First-principles data

When a substitutional nitrogen impurity (N_O) in an amorphous oxide of In and Ga in the atomic ratio 3:1 (where the host O had bonds of 1.95 Å to Ga and 2.14, 2.26 and 2.45 Å to In, Fermi level at the bottom of the conduction band, with respect to 1/2 N2 and 1/2 O2) is calculated with HISS (remark: a learned potential made the glass; not checked against measurements, and a related check on crystals missed; one site in one model), the formation energy (charge +1) is 6.23 eV and the formation energy (charge -1) is 4.04 eV. When CHCHCHCO adsorbed on the Cu (111) facet is calculated with RPBE//rev-vdW-DF2 (remark: the same calculation in rev-vdW-DF2 missed its lab check), the formation energy (against CH4(g), H2O(g) and H2(g)) is 7.91 eV. When NH2 adsorbed on a (0001) ruthenium surface already carrying 1.9 acetylacetonate groups per square nanometer (1.59 nm² cell, acac: acetylacetonate) is calculated with RPBE//rev-vdW-DF2 (remark: the same calculation in rev-vdW-DF2 missed its lab check on clean surfaces), the formation energy (against NH3(g) and H2(g)) is 0.15 eV. We ran HISS on a substitutional nitrogen impurity (N_O) in an amorphous oxide of In and Zn in the atomic ratio 5:1 (O site whose first shell was In at 2.08, 2.13, 2.17 and 2.27 Å, electron chemical potential at the CBM, atomic chemical potentials set by ½N2 and ½O2) (remark: a learned potential made the glass; not checked against measurements, and a related check on crystals missed; one site in one model) and found that its formation energy (charge +1) is 6.12 eV and its formation energy (charge -1) is 4.05 eV. When CH3C(CH2)N on the Si-terminated (10-12) surface of TaSi2 is calculated with r2SCAN+rVV10//rev-vdW-DF2 (remark: the same calculation in rev-vdW-DF2 missed its lab check; the surface itself rearranges), the formation energy (against CH4(g), NH3(g) and H2(g)) is 2.04 eV. We ran rev-vdW-DF2 on HCO on Br-precovered Mo(110) (5.3 Br/nm²) (lateral cell area: 1.12 nm²) (remark: this method missed its lab check on clean surfaces; the layer rearranges into a higher form than its reference, and a lower one may exist) and found that its formation energy (against CH4(g), H2O(g) and H2(g)) is 0.60 eV and its change in adsorption energy from the clean surface (positive if weaker) is 0.41 eV. We ran RPBE//rev-vdW-DF2 on AlBrI adsorbed on Al-terminated Al3Ti(110) (remark: the same calculation in rev-vdW-DF2 missed its lab check) and found that its formation energy (against Al(s), HBr(g), HI(g) and H2(g)) is -2.94 eV. We ran r2SCAN meta-GGA on interstitial molecular N2 in amorphous indium zinc oxide (In:Zn = 1:2) (at a site beside a void where it rests at charge 0 as an N2 molecule, with N bonded to Zn at 2.07 Å, and N bonded to In at 2.62 Å, Fermi level at the conduction band minimum, against N2 gas) (remark: a learned potential made the glass; not checked against measurements; without dispersion; one site in one model) and found that its formation energy (charge 0) is 1.05 eV. When interstitial hydrogen in amorphous gallium zinc oxide (Ga:Zn = 2:1) (averaged across sites, E_F at the CBM, relative to half the H2 energy) is calculated with DD-PBE0 (remark: a learned potential made the glass; not checked against measurements), the formation energy (charge +1) is 0.48 eV, the formation energy (charge -1) is -0.24 eV and the formation energy (charge -1, counting only the hydride at -1) is -0.04 eV. We ran r2SCAN meta-GGA on the N_O defect in a-In-Ga-Zn-O with a cation ratio of In:Ga:Zn = 2:2:1 (site-averaged, E_F at the CBM, relative to ½N2 and ½O2) (remark: a learned potential made the glass; not checked against measurements, and a related check on crystals missed) and found that its formation energy (charge +1) is 5.49 eV and its formation energy (charge -1) is 4.15 eV. We ran HSE06 hybrid DFT on N on O's site in amorphous InGaZnO4 of low density (5.53 g/cm³) (at an O site originally bonded to Ga at 1.81 Å, Ga at 1.90 Å, In at 2.14 Å, Fermi level at the conduction band minimum, against ½N2 and ½O2) (remark: a learned potential made the glass; not checked against measurements, and a related check on crystals missed; one site in one model) and found that its formation energy (charge +1) is 5.97 eV and its formation energy (charge -1) is 4.06 eV. When Al(N(CH3)2)Cl on the Al/Sc-terminated Al3Sc(111) surface is calculated with rev-vdW-DF2 (remark: this method missed its lab check), the formation energy (against Al(s), CH4(g), NH3(g), HCl(g) and H2(g)) is -0.88 eV. We ran r2SCAN meta-GGA on a Si vacancy near the interface of Si4O5N2 on Si(001) (3.3 Å into the Si from interface 2, at a site bonded to 4 Si, Fermi level at the VBM of Si, against Si) (remark: one site in one model; includes a wider rearrangement of the stack; not checked against measurements) and found that its formation energy (charge -2) is 4.52 eV. We ran RPBE//rev-vdW-DF2 on CCHC adsorbed on the Rh (111) facet (remark: the same calculation in rev-vdW-DF2 missed its lab check) and found that its formation energy (against CH4(g) and H2(g)) is 4.90 eV. We ran r2SCAN+rVV10//rev-vdW-DF2 on (110)-oriented γ-TiAl with Al(CH3CH(CH2)CH3)3Br adsorbed on its Al-terminated surface (remark: the same calculation in rev-vdW-DF2 missed its lab check; the slab's lower magnetic state isn't used) and found that its formation energy (against Al(s), HBr(g), CH4(g) and H2(g)) is 6.01 eV. We ran HSE06 (relaxed in HSE06) on a substitutional nitrogen impurity (N_O) in an amorphous oxide of In and Zn in the atomic ratio 1:3 (O site with bond lengths of 1.92, 2.15 Å (O–Zn) and 2.17, 2.43 Å (O–In) before defect formation, ε_F at the CBM, μ = ½E(N2) and ½E(O2)) (remark: a learned potential made the glass; not checked against measurements, and a related check on crystals missed; one site in one model) and found that its formation energy (charge +1) is 5.44 eV. We ran HSE06 hybrid DFT on interstitial molecular N2 in amorphous gallium zinc oxide (Ga:Zn = 1:2) (at a void-edge site hosting molecular N2 at q = 0, neither N coordinated to a metal, E_F = E_C, N2 gas reference) (remark: a learned potential made the glass; not checked against measurements; without dispersion; one site in one model; includes a lasting rearrangement of the glass) and found that its formation energy (charge 0) is 0.46 eV. We ran r2SCAN meta-GGA on fluorine interstitial (F_i) in a-In-Ga-Zn-O with In:Ga:Zn = 3:1:2 (site of a threefold-coordinated fluoride anion at charge -1, F bound to Zn at 2.02 and 2.07 Å and In at 2.31 Å, E_F at the bottom of the conduction band, ½F2 reference) (remark: a learned potential made the glass; not checked against measurements; one site in one model) and found that its formation energy (charge -1) is -2.96 eV. We ran HSE06 hybrid DFT on an O vacancy near the interface of amorphous SiO2 on amorphous InGaZnO4 (1.5 Å into the amorphous SiO2 from interface 2, at a site bonded to 2 Si, Fermi level at the VBM of amorphous InGaZnO4, against O2 molecules) (remark: one site in one model; includes a wider rearrangement of the stack; the carrier is trapped on other atoms nearby; a lower state of another sort isn't counted; not converged with the cell's size; not checked against measurements) and found that its formation energy (charge 0) is 4.70 eV. We ran r2SCAN+rVV10//rev-vdW-DF2 on CHCH(CH)O adsorbed on Ir(211) (remark: the same calculation in rev-vdW-DF2 missed its lab check) and found that its formation energy (against CH4(g), H2O(g) and H2(g)) is 2.88 eV. We ran DD-PBE0 on the Cl_O defect in a-In-Ga-Zn-O with a cation ratio of In:Ga:Zn = 2:3:1 (site-averaged, E_F at the CBM, relative to ½Cl2 and ½O2) (remark: a learned potential made the glass; not checked against measurements; some of its traps are shallow in r2SCAN, and may ionise in a larger cell) and found that its formation energy (charge -1) is 2.80 eV. We ran rev-vdW-DF2 on the Si-terminated C49-TiSi2(021) slab (cell edges a < c < b) with adsorbed SiH2F (remark: this method missed its lab check) and found that its formation energy (against HF(g), SiH4(g) and H2(g)) is -1.99 eV. When AlH2Cp adsorbed on Al/Ni-terminated NiAl(110) is calculated with r2SCAN+rVV10//rev-vdW-DF2 (remark: the same calculation in rev-vdW-DF2 missed its lab check; some starts fell apart, so it may be short-lived), the formation energy (against AlH2Cp(g)) is -2.53 eV and the formation energy (against Al(s), CH4(g) and H2(g)) is 4.88 eV. When a substitutional nitrogen impurity (N_O) in an amorphous oxide of Ga and Zn in the atomic ratio 1:5 (Fermi level at the conduction band edge, reference states ½N2 and ½O2, oxygen site with original nearest neighbors Ga (1.81 Å) and Zn (1.86, 1.92 Å)) is calculated with HSE06 (relaxed in HSE06) (remark: a learned potential made the glass; not checked against measurements, and a related check on crystals missed; one site in one model; includes a lasting rearrangement of the glass), the formation energy (charge +1) is 4.97 eV.